Simulation summary

Within DFT (r2SCAN), Zr8RhPd3 in P4/mmm is found to have a plasma energy ħω_p of 4.0 eV, an rms Fermi velocity of 0.42 ×10⁶ m/s, a D(E_F) including both spins of 0.68 per eV per atom, an electron–phonon mass-enhancement parameter λ of 0.50, an electron–phonon transport coupling constant λ_tr of 0.48 and an energy below which phonons contribute 50% of the transport coupling constant λ_tr of 10 meV.